Simulation summary

Task: estimate the r2SCAN shifted to the HSE06 gap result for BeGaAlSe4 in I-4.
Answer: direct absorption onset at α = 1 μm⁻¹ 3.38 eV, calculated absorption threshold measured from the band-gap energy 0.18 eV, direct absorption onset at α = 10 μm⁻¹ 3.75 eV, linear absorption coefficient (direct transitions, 589 nm) 0.00 per μm and theoretical maximum power conversion efficiency of a 0.5 μm thick solar cell from direct absorption 1.7 %

Q: What does r2SCAN+U+rVV10 shifted to the HSE06 gap give for orthorhombic Tl2MnBr3Cl in Immm?
A: The direct absorption onset at α = 1 μm⁻¹ is 4.35 eV, the calculated absorption threshold measured from the band-gap energy is 0.25 eV, the direct absorption onset at α = 10 μm⁻¹ is 4.75 eV, the linear absorption coefficient (direct transitions, 589 nm) is 0.00 per μm and the theoretical maximum power conversion efficiency of a 0.5 μm thick solar cell from direct absorption is 0.0 %.

Q: What does r2SCAN+U+rVV10 shifted to the HSE06 gap give for KTlMn2Cl6 in C2/c?
A: The direct absorption onset at α = 1 μm⁻¹ is 5.42 eV, the calculated absorption threshold measured from the band-gap energy is 0.01 eV, the direct absorption onset at α = 10 μm⁻¹ is 5.55 eV, the linear absorption coefficient (direct transitions, 589 nm) is 0.00 per μm and the theoretical maximum power conversion efficiency of a 0.5 μm thick solar cell from direct absorption is 0.0 %.

Task: estimate the r2SCAN+rVV10 shifted to the HSE06 gap result for orthorhombic YCl2F in Immm.
Answer: direct absorption onset at α = 1 μm⁻¹ 6.09 eV, calculated absorption threshold measured from the band-gap energy 0.40 eV, direct absorption onset at α = 10 μm⁻¹ 6.61 eV, linear absorption coefficient (direct transitions, 589 nm) 0.00 per μm and theoretical maximum power conversion efficiency of a 0.5 μm thick solar cell from direct absorption 0.0 %

Task: estimate the r2SCAN shifted to the HSE06 gap result for monoclinic Li5CuSe3 in C2/c.
Answer: direct absorption onset at α = 1 μm⁻¹ 3.01 eV, calculated absorption threshold measured from the band-gap energy 0.06 eV, direct absorption onset at α = 10 μm⁻¹ 3.50 eV, linear absorption coefficient (direct transitions, 589 nm) 0.00 per μm and theoretical maximum power conversion efficiency of a 0.5 μm thick solar cell from direct absorption 4.5 %

Q: What does r2SCAN+U shifted to the HSE06 gap give for hexagonal Na2Co(PO4)F in P63/m?
A: The direct absorption onset at α = 1 μm⁻¹ is 5.50 eV, the calculated absorption threshold measured from the band-gap energy is 0.55 eV, the direct absorption onset at α = 10 μm⁻¹ is 6.02 eV, the linear absorption coefficient (direct transitions, 589 nm) is 0.00 per μm and the theoretical maximum power conversion efficiency of a 0.5 μm thick solar cell from direct absorption is 0.0 %.

Q: What does r2SCAN shifted to the HSE06 gap give for Rb2Li5B7O14 in Ama2?
A: The direct absorption onset at α = 1 μm⁻¹ is 6.63 eV, the calculated absorption threshold measured from the band-gap energy is 0.49 eV, the direct absorption onset at α = 10 μm⁻¹ is 8.17 eV, the linear absorption coefficient (direct transitions, 589 nm) is 0.00 per μm and the theoretical maximum power conversion efficiency of a 0.5 μm thick solar cell from direct absorption is 0.0 %.

Task: estimate the r2SCAN shifted to the HSE06 gap result for orthorhombic Li2UO4 in Pnma.
Answer: direct absorption onset at α = 1 μm⁻¹ 4.10 eV, calculated absorption threshold measured from the band-gap energy 0.14 eV, direct absorption onset at α = 10 μm⁻¹ 4.54 eV, linear absorption coefficient (direct transitions, 589 nm) 0.00 per μm and theoretical maximum power conversion efficiency of a 0.5 μm thick solar cell from direct absorption 0.0 %

Task: estimate the r2SCAN shifted to the HSE06 gap result for trigonal CsTlSeO3 in P-3m1.
Answer: direct absorption onset at α = 1 μm⁻¹ 3.95 eV, calculated absorption threshold measured from the band-gap energy 0.11 eV, direct absorption onset at α = 10 μm⁻¹ 4.24 eV, linear absorption coefficient (direct transitions, 589 nm) 0.00 per μm and theoretical maximum power conversion efficiency of a 0.5 μm thick solar cell from direct absorption 0.1 %

Q: What does r2SCAN shifted to the HSE06 gap give for triclinic LaAg(SeO4)2 in P-1?
A: The direct absorption onset at α = 1 μm⁻¹ is 4.93 eV, the calculated absorption threshold measured from the band-gap energy is 0.65 eV, the direct absorption onset at α = 10 μm⁻¹ is 6.20 eV, the linear absorption coefficient (direct transitions, 589 nm) is 0.00 per μm and the theoretical maximum power conversion efficiency of a 0.5 μm thick solar cell from direct absorption is 0.0 %.

Task: estimate the r2SCAN+rVV10 shifted to the HSE06 gap result for monoclinic C2H4O6P2Sn2 in P21/c.
Answer: direct absorption onset at α = 1 μm⁻¹ 5.16 eV, calculated absorption threshold measured from the band-gap energy 0.42 eV, direct absorption onset at α = 10 μm⁻¹ 5.34 eV, linear absorption coefficient (direct transitions, 589 nm) 0.00 per μm and theoretical maximum power conversion efficiency of a 0.5 μm thick solar cell from direct absorption 0.0 %

Task: estimate the r2SCAN shifted to the HSE06 gap result for tetragonal FrNbF6 in P42/mcm.
Answer: direct absorption onset at α = 1 μm⁻¹ 7.67 eV, calculated absorption threshold measured from the band-gap energy 0.10 eV, direct absorption onset at α = 10 μm⁻¹ 7.97 eV, linear absorption coefficient (direct transitions, 589 nm) 0.00 per μm and theoretical maximum power conversion efficiency of a 0.5 μm thick solar cell from direct absorption 0.0 %